Calculated properties

Calculations on a surface Rh atom (bonded to 9 Rh, and to 2 C of the adsorbate; 0.2 Å above the adsorbate-free surface's top heavy atom; one of 2 alike) beside reacted dicobalt hexacarbonyl tert-butylacetylene (split into C10H10Co2O4 (on Rh) and 2 × CO (on Rh)) on pristine Rh(111) (surface coverage 1.01 nm⁻²) with r²SCAN ΔSCF on r²SCAN+rVV10 geometries (remark: its lab check passed, but had no case like this; other products may be lower) yield a Rh 3d5/2 core-level binding energy (CLBE, Fermi-level reference, aligned to one measured peak) of 307.00 eV, a Rh 3d5/2 CLS relative to the substrate component of -0.22 eV, a ΔBE_initial(Rh 3d5/2) vs. substrate peak of -0.45 eV and a relaxation contribution to the Rh 3d5/2 chemical shift with respect to the substrate peak of 0.23 eV.